Simulation summary

| Compound | System | Theory | Remark | PL FWHM (0 K, hole capture, initial charge -2) [eV] |
|---|---|---|---|---|
| diamond cubic elemental silicon | complex formed by interstitial carbon and gold on a lattice site (Cᵢ–Au_Si), net spin 0 μB at charge -1 and 1 μB at charge -2 | HSE06 | the same atoms are lower as another defect; the spin is unsure; may be a broken-symmetry spin state; such values missed their lab check | 0.11 |